bare molybdenum(110), MoCl5 adsorbed on a full inhibitor layer of FC6H4NH2 (bound by FC6H4NH2 → C6H5NF* + ½ H2; 2.6 per nm²), less one molecule per cell,, 1.54 nm² supercell; optB88-vdW//r2SCAN+rVV10 (remark: not checked against measurements; its electronic state is in doubt); E_ads of the molecule (negative = bound): -4.62 eV
hydroxylated m-HfO₂(-111) (2.3 terminal OH/nm², 2.3 bridging OH/nm²), Mo(CO)6 adsorbed, 1.31 nm² supercell; optB88-vdW//r2SCAN+rVV10 (remark: not checked against measurements); E_ads of the molecule (negative = bound): -0.87 eV